ordered AlAs0.5Sb0.5 [P-4m2, tetragonal], Sn_Sb defect, 1 in 8 by PET-OMat-S (machine-learned potential) → substitution energy 1.13 eV
Ba3N (barium nitride) [P63/mcm, hexagonal], Sr_Ba defect, 1 in 18 by AM05 (remark: doubtful: it includes the strain energy of another functional's geometry) → substitution energy 0.02 eV